Calculated properties

MACE-MPA-0 (machine-learned potential) run on orthorhombic CrCo2 [Immm, orthorhombic] finished: Voigt–Reuss–Hill shear modulus = 123.4 GPa, Hill Young's modulus EH = 318.2 GPa, highest Γ-point phonon frequency of the simulation cell = 236.6 cm-1, Poisson's ratio (Hill) = 0.289, longitudinal acoustic velocity (polycrystalline average) = 6.887 km s⁻¹, transverse sound velocity vt of the polycrystalline aggregate = 3.752 km s⁻¹
r2SCAN+SOC run on HfPtNiGa [P-6m2] finished: average volume per atom = 15.6 Å³/atom